Computed values

| crystal | space group | system | theory | remark | result | experimental value |
|---|---|---|---|---|---|---|
| an extra In atom in amorphous Ta2O5 | - | mean over cells' lowest sites | DD-PBE0 on r2SCAN geometries | not checked against measurements; a learned potential made the glass | (+1/+3) defect level above the top of the valence band 3.39 eV | - |
| α-quartz silica | P3221 | F replacing O paired with F replacing O, charge-state-specific ground-state geometry | DD-r2SCAN | the pair may not be bound; its two charges lie on unlike sites or axes; not checked against measurements | (0/+2) defect level above the top of the valence band 5.19 eV; pressure coefficient of the (+2/0) charge transition level with respect to the valence band edge 72 meV/GPa; pressure coefficient of the energy separation from the (+2/0) level up to the CBM 57 meV/GPa | - |
| an extra Ca atom in organosilicate glass (SiCOH) with one methyl group to three Si | - | mean over cells' lowest sites | r2SCAN+rVV10 on r2SCAN geometries | not checked against measurements; the glass is a bond-switching model | (0/+2) defect level above the top of the valence band 3.65 eV | - |
| O-for-Se substitution in suspended single-layer SnSe with puckered (phosphorene-like) structure | - | - | HSE | one charge is never the lowest in HSE06 (negative U); an unsure charge correction; such values missed their lab check | (+1/+2) defect level above the top of the valence band -0.01 eV; (+1/+2) defect level below the bottom of the conduction band 1.61 eV; CTL (+2/+1) w.r.t. vacuum -4.78 eV | - |
| zinc-blende InP | F-43m | interstitial H, net spin 1 μB at charge 0 and 0 μB at charge -1, in a metastable form at charge 0 | r²SCAN | one charge is never the lowest (negative U); this method missed its lab check | (-1/0) defect level above the top of the valence band 0.32 eV; (-1/0) defect level below the bottom of the conduction band 0.71 eV | - |
| extra Cu atom in amorphous SiOₓ with x = 1.75 | - | lowest-energy site per supercell, averaged over supercells | PBEsol on r2SCAN geometries | not checked against measurements; the glass is a bond-switching model; charge or spin leaves the guest in some cells; inside a band | (+1/+2) defect level above the top of the valence band -0.83 eV | - |
| germanium | - | Se substitutional | G0W0 from r2SCAN + r2SCAN relaxation energies | an unsure finite-size correction; spin-orbit coupling matters here, and is left out; not converged with the cell's size; not checked against measurements | (0/+1) defect level above the top of the valence band 0.66 eV | Ge (Fd-3m): defect level below the conduction band = 0.3 eV (for Se, donor) |
| gallium arsenide | - | Mn replacing Ga, spin magnetic moments of 4 and 5 μB in charge states 0 and -1, respectively | DD-r2SCAN | depends on the cell's size | (-1/0) defect level above the top of the valence band 0.20 eV; (-1/0) defect level below the bottom of the conduction band 1.15 eV | GaAs (F-43m): defect level above the valence band = 0.1 eV (for Mn, acceptor, rounded value); GaAs (zincblende, F-43m): defect level above the valence band = 0.1 eV (for Mn, acceptor) |
| C on B's site beside an adatom of H in free-standing monolayer h-BN | - | - | r2SCAN+rVV10 with spin–orbit coupling | such values missed their lab check | (-1/0) defect level above the top of the valence band 5.76 eV; CTL (0/-1) w.r.t. vacuum -0.28 eV | - |
| a vacancy of S beside a vacancy of S in the same plane in free-standing monolayer 1T-SnS2 | - | - | HSE | such values missed their lab check | (+1/+2) defect level above the top of the valence band 1.27 eV; (+1/+2) defect level below the bottom of the conduction band 1.25 eV; CTL (+2/+1) w.r.t. vacuum -6.17 eV; (-2/-1) defect level above the top of the valence band 2.84 eV; (-2/-1) defect level below the bottom of the conduction band -0.32 eV; CTL (-1/-2) w.r.t. vacuum -4.60 eV | - |
| alpha-Si3N4 | P31c | Re on Si's site, on the 6c site with 4 N neighbours at a mean 1.74 Å | DD-RSH-CAM | spin-orbit coupling matters here, and is left out; less sure for a partly filled d or f shell; an unsure finite-size correction; the carriers may be the host's own; a charge may not be stable | (-5/-4) defect level above the top of the valence band 6.94 eV; (-5/-4) defect level below the bottom of the conduction band 0.32 eV | - |
| interstitial Ru in a-SiCN:H with 21 at.% H | - | lowest-energy site per supercell, averaged over supercells | r2SCAN+rVV10 on r2SCAN geometries | not checked against measurements; the glass is a bond-switching model; the guest binds to a flaw of the glass in some cells | (0/+1) defect level above the top of the valence band 0.15 eV; (-1/0) defect level above the top of the valence band 1.87 eV | - |